First-principles data

formula	symmetry	system	method	result
AuPtTi6	Pm-3	Cu atom occupying an Au lattice site, 1 out of 4	r²SCAN	length of lattice vector a 5.041 Å; ⟨d⟩ from the doped site to its 12 NNs 2.802 Å; lattice volume change on a per-atom basis -0.714 %
AlIn4ScN6	C2	-	HSE06	length of lattice vector a 4.841 Å; cell parameter along the b axis 14.56 Å; cell parameter along the c axis 4.871 Å
Ta4Nb3V	P4/mmm	-	r²SCAN	length of lattice vector a 3.271 Å; cell parameter along the c axis 13.06 Å
La4Ge2As	I-42d	Si atom occupying an As lattice site, 1 out of 4	r²SCAN	length of lattice vector a 9.355 Å; cell parameter along the c axis 9.335 Å; ⟨d⟩ from the doped site to its 8 NNs 3.233 Å; lattice volume change on a per-atom basis 0.360 %